Within r2SCAN with HSE06's shift, amorphous Ge44Sb19Se37 (at.%) (remark: a learned potential made the glass; this method failed a lab check: Tauc gap, between like materials) is found to have a theoretical optical band gap (Tauc) of 0.550 eV.
amorphous (ZrO2)0.72(ZnO)0.28 was studied in r2SCAN with HSE06's shift (remark: a learned potential made the glass), where its theoretical optical band gap (Tauc) equals 5.120 eV and its n(633 nm) equals 2.142.
Within r2SCAN with HSE06's shift, amorphous Si72P28 oxide (remark: a learned potential made the glass) is found to have a theoretical optical band gap (Tauc) of 7.748 eV and a n(633 nm) of 1.490.
amorphous Ge15As5Sb7Se73 (at.%) was studied in r2SCAN with HSE06's shift (remark: a learned potential made the glass; this method failed a lab check: Tauc gap, between like materials), where its theoretical optical band gap (Tauc) equals 1.581 eV.
amorphous (ZrO2)0.667(Ta2O5)0.182(BaO)0.121(La2O3)0.03 was studied in r2SCAN with HSE06's shift (remark: a learned potential made the glass), where its theoretical optical band gap (Tauc) equals 4.872 eV and its n(633 nm) equals 2.132.
Within r2SCAN with HSE06's shift, amorphous Sb40In12Te27Se21 (remark: a learned potential made the glass; this method failed a lab check: Tauc gap, between like materials) is found to have a theoretical optical band gap (Tauc) of 0.587 eV.
amorphous Al33Si31Hf24Mg12 oxide was studied in r2SCAN with HSE06's shift (remark: a learned potential made the glass), where its theoretical optical band gap (Tauc) equals 5.973 eV and its n(633 nm) equals 1.732.
Within r2SCAN with HSE06's shift, amorphous (Nb2O5)0.504(TiO2)0.496 (remark: a learned potential made the glass) is found to have a theoretical optical band gap (Tauc) of 4.119 eV and a n(633 nm) of 2.241.
Within r2SCAN with HSE06's shift, amorphous Si0.6Y0.23Zr0.17O1.169N0.477 (remark: a learned potential made the glass) is found to have a theoretical optical band gap (Tauc) of 4.236 eV and a n(633 nm) of 1.917.
amorphous Al80Na20 oxide was studied in r2SCAN with HSE06's shift (remark: a learned potential made the glass), where its theoretical optical band gap (Tauc) equals 5.284 eV and its n(633 nm) equals 1.628.
Within r2SCAN with HSE06's shift, amorphous (HfO2)0.584(SiO2)0.292(La2O3)0.124 (remark: a learned potential made the glass) is found to have a theoretical optical band gap (Tauc) of 5.790 eV and a n(633 nm) of 1.935.
Within r2SCAN with HSE06's shift, amorphous (SiO2)0.958(B2O3)0.042 (remark: a learned potential made the glass) is found to have a theoretical optical band gap (Tauc) of 8.247 eV and a n(633 nm) of 1.450.